Calculated properties

thermal ALD of CoSi2 on Si-terminated CoSi2(111) from Co(EtCp)2, then SiH4, then H2, doses: 10 Pa for 2 s then 100 Pa for 10 s then 100 Pa for 10 s, with 5 s purges by a mean-field microkinetic model on rev-vdW-DF2 (worse than guessing on published processes) (remark: this model missed its lab check; growth from the precursor alone may be false; the model has no sink for the precursor's carbon, so any that stays limits growth; no growth of CoSi2, with solid C favoured; that may be false, as this functional puts deposition too far uphill) => net growth per cycle of cobalt at a deposition temperature of 300 °C 0.046 atoms/nm², net growth per cycle of silicon at a deposition temperature of 300 °C 0.093 atoms/nm²
thermal ALD of CoSi on Co/Si-terminated CoSi(100) from Co2(CO)8, then SiH4, doses: 10 Pa for 2 s then 100 Pa for 10 s, with 5 s purges by a mean-field microkinetic model on r²SCAN+rVV10//rev-vdW-DF2 (worse than guessing on published processes) (remark: this model missed its lab check; growth from the precursor alone may be false; the model has no sink for the precursor's carbon, so any that stays limits growth; the slab's lower magnetic state isn't used; no growth of CoSi, with solid SiC favoured; that may be false, as this functional puts deposition too far uphill) => net growth per cycle of cobalt at a deposition temperature of 100 °C 0.00 atoms/nm², net growth per cycle of silicon at a deposition temperature of 100 °C 0.00 atoms/nm²